compound & space group & functional & result \\
\hline
SrCa2Pd8Pt intermetallic & R-3m & r2SCAN meta-GGA & G 44.0 GPa; modulus of elasticity in tension 118 GPa; Poisson's ratio ν 0.33; mass density 9.05 g/cm^3; modulus of hydrostatic compression 118 GPa; universal elastic anisotropy index 0.32 \\
Ta6Fe7 & R-3m & r2SCAN meta-GGA & Fermi-level density of states 0.78 per eV per atom \\